Calculated properties

crystal & case & theory & remark & ¹⁷O quadrupolar coupling constant C_Q [MHz] & η (EFG) \\
\hline
amorphous Ga-Zn oxide (Ga:Zn = 1:5) & O atom (bonded to 2 Ga and 1 Zn; 3.19 Å from the defect) at an O vacancy (charge +2; the missing O was bonded to 2 Ga and 1 Zn; nearest metals Ga at 2.1 Å, Zn at 2.6 Å, Zn at 3.0 Å, Ga at 3.3 Å and Zn at 3.4 Å) & r2SCAN & such values missed their lab check; a learned potential made the glass & -4.65 & 0.88 \\
a-InGaZnO (In:Ga:Zn = 3:2:1) & O atom (bonded to 4 In; to 3 In without the defect; 3.80 Å from the defect) at interstitial H (charge +1; as a hydroxyl; nearest metals In at 2.6 Å, In at 2.7 Å, In at 2.7 Å, Ga at 2.8 Å and In at 3.0 Å) & r2SCAN & such values missed their lab check; a learned potential made the glass & 5.28 & 0.33 \\